Calculated properties

Q: What does r2SCAN meta-GGA give for VTi2Hg6S6 (R-3) (remark: the magnetic order is undecided)?
A: The magnetic moment is 0.1 μB per atom.

Q: What does r2SCAN meta-GGA give for the (100) ZnNi5 surface (Pmmn)?
A: The surface energy is 2.2 J/m².